First-principles data

HSE run on YIr₄B₄ in P4₂/n, No. 86, O dopant on a B site (O(B)), 1 of 16 replaced finished: mean density of states in a window of roughly ±0.4 eV centred on E_F = 0.268 states/eV per atom
r2SCAN-L run on Ti5In3 in P63/mcm, neutral N interstitial, 32-atom cell finished: mean density of states in a window of roughly ±0.4 eV centred on E_F = 1.120 states/eV per atom
BLYP run on MgFeCr₃AlO₈ in R3m, No. 160 (remark: not the ground state) finished: mean density of states in a window of roughly ±0.4 eV centred on E_F = 0.206 states/eV per atom, electron spin polarization in an energy window around E_F = -96.10 %, maximum local spin moment = 3.612 μ_B
r²SCAN run on KMo6S8 in R-3 finished: mean density of states in a window of roughly ±0.4 eV centred on E_F = 0.560 states/eV per atom
DFT-LDA run on CuHf₂Bi₃ in P4̄m2, No. 115, Sb dopant on a Bi site (Sb(Bi)) (8-fold site), 1 of 12 replaced finished: mean density of states in a window of roughly ±0.4 eV centred on E_F = 0.587 states/eV per atom
MVS run on AgGaTe2 in R3m (remark: doubtful: the average over energy may be far from the value at the Fermi level itself, and can even change the other way) finished: mean density of states in a window of roughly ±0.4 eV centred on E_F = 0.146 states/eV per atom
HSE run on Y6RhIn2 in P-62m, neutral Y vacancy (13-fold site), 27-atom cell finished: mean density of states in a window of roughly ±0.4 eV centred on E_F = 0.946 states/eV per atom
r²SCAN run on Cu3Au-type TiPt₃, Na dopant on a Pt site (Na(Pt)), 1 of 24 replaced finished: mean density of states in a window of roughly ±0.4 eV centred on E_F = 0.751 states/eV per atom
r2SCAN+rVV10 run on CrHfCN in P3m1, No. 156, neutral Hf-on-Cr antisite (Hf(Cr)) (site 1 of 3), 48-site supercell finished: mean density of states in a window of roughly ±0.4 eV centred on E_F = 0.180 states/eV per atom, electron spin polarization in an energy window around E_F = 25.29 %, total spin moment per cell = 29.79 μ_B, maximum local spin moment = 2.549 μ_B
GGA-PBEsol run on Co₅B₂Si in Fmmm, No. 69, neutral B-on-Co antisite (B(Co)) (4-fold site), 32-site supercell (remark: doubtful: it relaxed to a cell whose proportions differ from the given one's by over 8%) finished: mean density of states in a window of roughly ±0.4 eV centred on E_F = 0.857 states/eV per atom, electron spin polarization in an energy window around E_F = -12.29 %, total spin moment per cell = 3.892 μ_B, maximum local spin moment = 0.799 μ_B
r²SCAN run on MnNi₃S₄ in P4̄3m, No. 215, Cr dopant on a Mn site (Cr(Mn)), 1 of 4 replaced finished: mean density of states in a window of roughly ±0.4 eV centred on E_F = 0.658 states/eV per atom
r²SCAN run on Pt₂In₃ in P3̄m1, No. 164, Sb dopant on an In site (Sb(In)) (6-fold site), 1 of 18 replaced finished: mean density of states in a window of roughly ±0.4 eV centred on E_F = 0.253 states/eV per atom
r2SCAN+D3(BJ) run on VIr₇ in Fm3̄m, No. 225, neutral Ir vacancy (Vac(Ir)) (next to 12 Ir), 32-site supercell finished: mean density of states in a window of roughly ±0.4 eV centred on E_F = 0.759 states/eV per atom
MS-B86bl run on CaLa₂Au₆ in P6/mmm, No. 191 finished: mean density of states in a window of roughly ±0.4 eV centred on E_F = 0.588 states/eV per atom
GGA-PBEsol run on Sr₃NiAl₃Ge₂ in P31m, No. 157, neutral Ge vacancy (V(Ge)), 27-site supercell finished: mean density of states in a window of roughly ±0.4 eV centred on E_F = 0.441 states/eV per atom
HSE06+D3(BJ) run on 2H-niobium disulfide in P6₃/mmc, No. 194, Re dopant on a Nb site (Re(Nb)), 25% Re substitution finished: mean density of states in a window of roughly ±0.4 eV centred on E_F = 0.487 states/eV per atom
GGA-PBEsol run on Mo₃B₂ in P4/mbm, No. 127, Y dopant on a Mo site (Y(Mo)) (12-fold site), 16.7% Y substitution finished: mean density of states in a window of roughly ±0.4 eV centred on E_F = 0.506 states/eV per atom
HISS run on PtCo₃Rh₂Al₆ in Amm2, No. 38 finished: mean density of states in a window of roughly ±0.4 eV centred on E_F = 0.232 states/eV per atom, maximum local spin moment = 1.617 μ_B
OFR2 run on FeCoNi₄ in P3m1, No. 156 finished: mean density of states in a window of roughly ±0.4 eV centred on E_F = 1.201 states/eV per atom, electron spin polarization in an energy window around E_F = -65.74 %, maximum local spin moment = 2.587 μ_B
r²SCAN run on Rh₂AgZn₃ in Cmmm, No. 65, neutral Zn vacancy (V(Zn)) (14-fold site), 24-site supercell finished: mean density of states in a window of roughly ±0.4 eV centred on E_F = 0.322 states/eV per atom
vdW-DF2 run on V₂WSi₆ in C222, No. 21, neutral W-on-vanadium antisite (W(V)), 36-site supercell finished: mean density of states in a window of roughly ±0.4 eV centred on E_F = 0.382 states/eV per atom
GGA-PBEsol run on delafossite PdCoO2 in R-3m, Hf substituting for Pd, 1 in 7 finished: mean density of states in a window of roughly ±0.4 eV centred on E_F = 0.295 states/eV per atom
rev-vdW-DF2 run on Ti₅Rh₃ in P6₃/mcm, No. 193, Mo dopant on a Ti site (Mo(Ti)) (8-fold site), 1 of 20 replaced finished: mean density of states in a window of roughly ±0.4 eV centred on E_F = 1.176 states/eV per atom
r²SCAN run on Ta₅VPt₂ in P4̄m2, No. 115, Al dopant on a Pt site (Al(Pt)), 1 of 8 replaced finished: mean density of states in a window of roughly ±0.4 eV centred on E_F = 0.788 states/eV per atom, electron spin polarization in an energy window around E_F = 9.77 %, total spin moment per cell = 3.596 μ_B, maximum local spin moment = 1.158 μ_B
HSE run on La2Zn3GaGe4 in P-4m2 finished: mean density of states in a window of roughly ±0.4 eV centred on E_F = 0.271 states/eV per atom
r²SCAN run on LaCuO₃ in R3̄c, No. 167, Zn dopant on a Cu site (Zn(Cu)), 1 of 8 replaced finished: mean density of states in a window of roughly ±0.4 eV centred on E_F = 0.239 states/eV per atom
BEEF-vdW run on Sr₂PtNSb in P4/mmm, No. 123, neutral Sb vacancy (V(Sb)), 30-site supercell finished: mean density of states in a window of roughly ±0.4 eV centred on E_F = 0.306 states/eV per atom
GGA-PBEsol run on Ta2NbB6 in P-31m, neutral Ta vacancy, 27-atom cell finished: mean density of states in a window of roughly ±0.4 eV centred on E_F = 0.230 states/eV per atom
DFT-LDA run on CoAl₇ in P2/m, No. 10 finished: mean density of states in a window of roughly ±0.4 eV centred on E_F = 0.467 states/eV per atom
GGA-PBEsol run on SrPd2Zn in C2/m, neutral Sr vacancy (20-fold site), 36-atom cell finished: mean density of states in a window of roughly ±0.4 eV centred on E_F = 0.335 states/eV per atom
r²SCAN run on TaNb₄VN₆ in R3, No. 146 finished: mean density of states in a window of roughly ±0.4 eV centred on E_F = 0.211 states/eV per atom
r2SCAN+SOC run on ordered Mg₂PtIn₀.₅Al₀.₅ in P6̄m2, No. 187, Zn dopant on an In site (Zn(In)), 1 of 4 replaced (remark: doubtful) finished: mean density of states in a window of roughly ±0.4 eV centred on E_F = 0.320 states/eV per atom